| Compound | System | Theory | Remark | Adsorption zero-point energy difference, adsorbed minus free state [eV] | Bader net charge Q_ads [e] | ΔΦ_ads at an area of 1.49 nm² per adsorbate [eV] | Highest harmonic wavenumber of the adsorbate [cm^-1] |
|---|---|---|---|---|---|---|---|
| Al(acac)Cl2 adsorbed on Al-terminated NiAl(100) | acac: acetylacetonate | rev-vdW-DF2 | an adsorbate has partly split | -0.04 | -2.44 | 0.20 | 3057 |